First-principles data

Compound, Functional, Remark, Dissociation energy at 0 K [eV]
gas-phase dissociation V(NtBu)Cl3⁺ → VCl3 + NtBu⁺ (rearranged), ωB97M-V//ωB97X-D3(BJ), not checked against measurements; the double hybrid and the other functionals disagree; the ion is at best metastable, -0.26